We ran DFT (r2SCAN) on Y2VAsO8 (I-4m2) and found that its E_form is -2.97 eV atom⁻¹.
When Al3P2N (P-4m2, No. 115) is calculated with r2SCAN+D4, the E_form is -0.84 eV atom⁻¹.
When the barium bismuth sulfide BaBi2S4 (R-3m, No. 166) is calculated with rVV10, the E_form is -0.97 eV atom⁻¹.
We ran DFT-PBEsol on intermetallic V2Ru (P-3m1, No. 164) and found that its E_form is -0.31 eV atom⁻¹.
We ran WC on the ruthenium titanium silicide Ru5TiSi4 (P4/mmm, No. 123) (remark: doubtful: it includes the strain energy of another functional's geometry) and found that its E_form is -0.69 eV atom⁻¹.
We ran DFT-PBEsol on the lanthanum indium germanide La2InGe (P4/mmm, No. 123) and found that its E_form is -0.65 eV atom⁻¹.
We ran MACE-MPA-0 (machine-learned potential) on RbPS3 (Immm) and found that its E_form is -0.70 eV atom⁻¹.
We ran DFT-PBEsol on Ag3Sc2InSe6 (C2/m) and found that its E_form is -0.74 eV atom⁻¹.
When the magnesium cadmium zinc oxide Mg3Cd2ZnO6 (Amm2, No. 38) is calculated with DFT (LDA) (remark: doubtful: it includes the strain energy of another functional's geometry), the E_form is -2.16 eV atom⁻¹.
When Co8RhPt (P4/m) is calculated with GAM, the E_form is -0.01 eV atom⁻¹.
When ordered Cd0.5Zn0.5Te (I-42d, No. 122) is calculated with DFT (LDA), the E_form is -0.40 eV atom⁻¹.
We ran OFR2 on CuAlSiSe4 (I-4) and found that its E_form is -0.57 eV atom⁻¹.
When WAg2Cu (P4/mmm) is calculated with DFT-PBEsol, the E_form is 0.40 eV atom⁻¹.
We ran AM05 on Ag3Au3O4 (R-3m) and found that its E_form is 0.10 eV atom⁻¹.
We ran rev-vdW-DF2 on the barium gallium silicide BaGa3Si (I4mm, No. 107) (remark: doubtful: it includes the strain energy of another functional's geometry) and found that its E_form is -0.39 eV atom⁻¹.
We ran mBEEF on the indium platinum telluride InPt2Te3 (P-3m1, No. 164) and found that its E_form is -0.33 eV atom⁻¹.
We ran DFT-PBEsol on Sn3As2Se5S (P1, No. 1) and found that its E_form is -0.23 eV atom⁻¹.
We ran BEEF-vdW on intermetallic Ta2MoPd (P4/mmm, No. 123) and found that its E_form is -0.18 eV atom⁻¹.
We ran r2SCAN+D3(BJ) on ordered Ga0.5Al0.5Se0.5S0.5 (P3m1, No. 156) and found that its E_form is -0.86 eV atom⁻¹.
We ran DFT-PBEsol on intermetallic Ti8ZnPt3 (C2/m, No. 12) and found that its E_form is -0.58 eV atom⁻¹.
When ordered K2S0.5Se0.5 (R-3m, No. 166) is calculated with DFT (r2SCAN), the E_form is -1.28 eV atom⁻¹.
We ran r2SCAN+SOC on ordered Ta0.5Nb0.5Au4 (Cmmm, No. 65) and found that its E_form is -0.09 eV atom⁻¹.
When Sn2ReMoS8 (P3m1) is calculated with WC (remark: doubtful: it includes the strain energy of another functional's geometry), the E_form is -0.32 eV atom⁻¹.
When Sb2Ti4O11 (C2/m) is calculated with hybrid DFT (HSE06), the E_form is -2.58 eV atom⁻¹.